CsVOBr4 (C2)
functional: PBEsol
Debye characteristic temperature from elastic data: 106.9 K

CsAlSi (P-6m2)
functional: r2SCAN
reciprocal of the direction-averaged inverse hole effective mass: 0.562 m₀

ordered Si0.125Ge0.875 (P-4m2), -1% uniaxial strain along [110]
functional: HSE06
cell length a: 3.985 Å
c lattice constant: 11.30 Å
density ρ: 4.963 g cm⁻³
mean nearest-neighbor separation: 2.438 Å
shortest center-to-vertex distance in the Ge coordination polyhedron: 2.416 Å
longest Ge bond length in the first coordination shell: 2.454 Å

La3ZnIn2 (P4/mmm)
functional: PET-MAD-S 1.6 (machine-learned potential)
lowest Γ-point phonon frequency excluding acoustic modes (imaginary reported as negative): 45.49 cm-1